DFT results

SrGaGeH (P3m1); DFT-PBEsol; cell parameter a 4.198 Å; c lattice constant 4.864 Å; density 5.168 g/cc; mean Sr–neighbor distance (3 nearest neighbors) 2.457 Å